DFT results

bare monoclinic HfO2(001), ordered monolayer of the thiol C11H24OS (R-SH → RS* + H*, R = 11-hydroxyundecyl, H* on a surface anion); BEEF-vdW on rev-vdW-DF2 geometries (remark: this kind of calculation missed its lab check; at one density or more, includes a rearrangement of the surface); packing density with the lowest energy per molecule (out of 2.53 and 3.79): 2.53 molecules/nm²
uncovered (0001) face of ruthenium, surface Ru atom (bonded to 9 Ru, and to Cl of the adsorbate; level with the adsorbate-free surface's top heavy atom; one of 4 alike) beside intact adsorbed MoO2Cl2, surface coverage 0.99 nm⁻²; r2SCAN ΔSCF on r2SCAN+rVV10 geometries (remark: its lab check passed, but had no case like this; partly dissociated, with a bond stretched by over 18%; at best metastable, as a reacted form is lower); core-level Ru 3d5/2 binding energy (from the Fermi level, calibrated to one measured line): 279.67 eV; core-level Ru 3d5/2 binding-energy shift (relative to the substrate's own line): -0.33 eV; initial-state part of the Ru 3d5/2 shift (relative to the substrate's own line): -0.27 eV; final-state (screening) part of the Ru 3d5/2 shift (relative to the substrate's own line): -0.06 eV